Computed values

Compound & Symmetry & System & Theory & Result & measured \\
\hline
Ga4Al2P3As3 & P-4m2 & Si substituting for Ga (site 1 of 2), 1 in 16 & HSE06 hybrid DFT & theoretical largest spacing between adjacent energy levels near the Fermi level 1.645 eV; theoretical highest occupied to lowest unoccupied eigenvalue gap 0.000 eV & - \\
triclinic CdBaP$_{2}$O$_{7}$ & No. 2 & S$_\text{O}$ (site 2 of 7), sublattice concentration 1/28 & HSE06 hybrid DFT & theoretical largest spacing between adjacent energy levels near the Fermi level 5.098 eV; theoretical highest occupied to lowest unoccupied eigenvalue gap 5.098 eV & - \\
cinnabar-phase CdTe & - & Mn$_\text{Cd}$, sublattice concentration 1/12 & B1WC & theoretical largest spacing between adjacent energy levels near the Fermi level 0.794 eV; theoretical highest occupied to lowest unoccupied eigenvalue gap 0.794 eV; net μ$_{spin}$ per cell 5 Bohr magnetons; largest local spin magnetic moment μ$_{spin}$ 4.426 Bohr magnetons & undoped CdTe (F-43m): band gap 1.56 eV (bulk) \\
trigonal AlGa$_{7}$Se$_{5}$S$_{3}$ & No. 156 & In$_\text{Ga}$ (site 4 of 7), sublattice concentration 1/21 & HSE06+D3(BJ) & theoretical largest spacing between adjacent energy levels near the Fermi level 1.963 eV; theoretical highest occupied to lowest unoccupied eigenvalue gap 1.963 eV & - \\
layered NbLiO$_{2}$ & - & Se$_\text{O}$, sublattice concentration 1/16 & HSE06 hybrid DFT & theoretical largest spacing between adjacent energy levels near the Fermi level 2.108 eV; theoretical highest occupied to lowest unoccupied eigenvalue gap 2.108 eV & - \\
cubic CuH$_{3}$NCl & No. 199 & Br$_\text{Cl}$, sublattice concentration 1/8 & SCAN+rVV10 & theoretical largest spacing between adjacent energy levels near the Fermi level 2.417 eV; theoretical highest occupied to lowest unoccupied eigenvalue gap 2.417 eV & - \\
EuHBr & P4/nmm & - & HISS & theoretical largest spacing between adjacent energy levels near the Fermi level 2.843 eV; theoretical highest occupied to lowest unoccupied eigenvalue gap 2.843 eV; largest local spin magnetic moment μ$_{spin}$ 6.829 Bohr magnetons & - \\
NbAsO5 & P4/n & - & SCAN0 & theoretical largest spacing between adjacent energy levels near the Fermi level 5.906 eV; theoretical highest occupied to lowest unoccupied eigenvalue gap 5.906 eV & - \\